Computed values

At the r2SCAN+rVV10 level, Sr adatom on free-standing graphene with a tetravacancy (one C and its three nearest neighbours removed) (where it lands, in a periodic sheet of 68 atoms) shows a work function of the face carrying the atom of 3.11 eV.
According to transition-state theory on r2SCAN+rVV10, the reaction O-H* + Ru(EtCp)(NC4H4) → O-Ru(NC4H4)* + EtCpH (Ru(EtCp)(NC4H4) = (ethylcyclopentadienyl)(pyrrolyl)ruthenium) on amorphous MoO₃ with 4.1 OH/nm² (model of the native oxide on Mo) (1.46 nm² cell, gas at 10 Pa) (remark: this method missed its lab check on sticking probabilities; one patch of a glass that a learned potential made; with estimated vibrations) has a base-10 logarithm of the per-site net rate in s⁻¹ at 150 °C, assuming no competing reactions of -7.4, a base-10 logarithm of the per-site net rate in s⁻¹ at 250 °C, assuming no competing reactions of -4.1, a base-10 logarithm of the per-site net rate in s⁻¹ at 350 °C, assuming no competing reactions of -3.4 and a base-10 logarithm of the per-site net rate in s⁻¹ at 450 °C, assuming no competing reactions of -3.0.
At the PBEsol on r2SCAN+rVV10 geometries level, an anatase cell of 8 TiO₂ units with 2 Ga and 2 Ta occupying Ti positions (lowest arrangement found, stress-free, space group C2/m, the ideal anatase cell's axes a ≤ b) (remark: not checked against measurements) shows a site-averaged aa component of the Ti Born effective charge tensor of 6.60 e, a mean Born effective charge Z*bb of Ti of 6.39 e, an avg. Ti Born effective charge (BEC, cc component) of 4.97 e, a site-averaged aa component of the Ga Born effective charge tensor of 3.80 e, a mean Born effective charge Z*bb of Ga of 3.98 e and an avg. Ga Born effective charge (BEC, cc component) of 3.98 e.
According to LAK on r2SCAN geometries, an O atom (neighbours Zn at 1.90 Å (which has 4 O), Zn at 1.94 Å (4 O), Zn at 1.98 Å (4 O), In at 2.12 Å (4 O); 2.99 Å from the defect) at an O vacancy (charge +1; the missing O was bonded to 3 In; nearest metals In at 1.9 Å, In at 2.0 Å, In at 2.2 Å, Zn at 3.1 Å and In at 3.2 Å) in amorphous InGaZnO4 (remark: a learned potential made the glass; it may ionize in a larger cell; this form is never the stable one in HSE06) has a s-like net spin within the atom's PAW radius of 0.008 electrons and a p-orbital spin population in the atom's PAW sphere of 0.069 electrons.